Simulation summary

Task: estimate the hybrid DFT (HSE06) result for Ca4GeTe2S3 (C2) (-0.8% uniaxial strain along [100]).
Answer: calculated band gap 2.51 eV